LiNaO2Zn (C2/m), (100)-oriented surface, 10.5 Å thick film by r2SCAN meta-GGA -> surface energy 0.6 J/m2
AgCu7 (P4/mmm), (110)-oriented surface, 9.2 Å thick film by HSE03 (remark: doubtful: it includes the strain energy of another functional's geometry) -> surface energy 1.2 J/m2
As2MgSn2 (R-3m), (11-20)-oriented surface, 8.1 Å thick film by rVV10 -> surface energy 0.6 J/m2
Ba2S3Y (P-3m1), (10-10)-oriented surface, 14.4 Å thick film by r2SCAN meta-GGA -> surface energy 0.7 J/m2
AgAl3 (P4/nmm), (100)-oriented surface, 8.6 Å thick film by r²SCAN+D4 -> surface energy 1.2 J/m2
AlSbTe3 (P2_1/m), (010)-oriented surface, 6.1 Å thick film by SCAN (remark: doubtful: it includes the strain energy of another functional's geometry) -> surface energy 0.3 J/m2
FePt4 (I4/m), (110)-oriented surface, 13.0 Å thick film by MEAM (force field) -> surface energy 2.7 J/m2
Ba3Lu2O6 (I4/mmm), (101)-oriented surface, 12.6 Å thick film by WC (remark: doubtful: it includes the strain energy of another functional's geometry) -> surface energy 0.8 J/m2
TiAl2 (P63/mmc), (10-10) surface, 8.8 Å film by PET-OMAD-S (machine-learned potential) -> surface energy 1.6 J/m2
Ag4Al3 (I4/mmm), (001) surface, 13.9 Å film by PET-OMat-S (machine-learned potential) -> surface energy 1.1 J/m2
Co2Cr (Cmcm), (001)-oriented surface, 9.8 Å thick film by r2SCAN meta-GGA (remark: doubtful) -> surface energy 2.0 J/m2
AlPt5 (C2/m), (100)-oriented surface, 5.7 Å thick film by r2SCAN meta-GGA -> surface energy 1.7 J/m2
InPt3Rh (Cmcm), (001)-oriented surface, 7.9 Å thick film by r2SCAN meta-GGA -> surface energy 1.8 J/m2
AlCo5Ga4 (P4/mmm), (110)-oriented surface, 8.0 Å thick film by HSE06 hybrid DFT (remark: doubtful: it includes the strain energy of another functional's geometry) -> surface energy 1.9 J/m2
Co5Ir2 (R-3m), (11-20)-oriented surface, 6.5 Å thick film by MACE-MPA-0 (machine-learned potential) -> surface energy 2.4 J/m2
Pd5Te (Cmmm), (100)-oriented surface, 8.1 Å thick film by HSE06 hybrid DFT (remark: doubtful: it includes the strain energy of another functional's geometry) -> surface energy 1.1 J/m2
BiGaTe2 (R-3m), (10-10)-oriented surface, 3.8 Å thick film by r2SCAN meta-GGA -> surface energy 0.4 J/m2
B2CaIr2 (Fddd), (010)-oriented surface, 9.2 Å thick film by SevenNet-0 (machine-learned potential) -> surface energy 1.4 J/m2
arsenopyrite-type AsFeSe, (010)-oriented surface, 14.5 Å thick film by DFT (PBEsol) -> surface energy 1.3 J/m2
Ag3InMg2 (P-3m1), (11-20)-oriented surface, 7.0 Å thick film by r²SCAN+D3(BJ)-ATM -> surface energy 1.0 J/m2
Hf5Ru4Co (P4/mmm), (101) surface, 9.4 Å film by r²SCAN+rVV10 -> surface energy 3.1 J/m2
Ag5Au6Ge (Immm), (001)-oriented surface, 18.3 Å thick film by SG4 (remark: doubtful: it includes the strain energy of another functional's geometry) -> surface energy 1.2 J/m2
SrZnGa (P63/mmc), (11-20) surface, 6.8 Å film by HISS+SOC (remark: doubtful: it includes the strain energy of another functional's geometry) -> surface energy 0.9 J/m2
Bi3Ca2In2 (C2/m), (110)-oriented surface, 8.7 Å thick film by r²SCAN+D3(BJ)+SOC (remark: doubtful: it includes the strain energy of another functional's geometry) -> surface energy 0.5 J/m2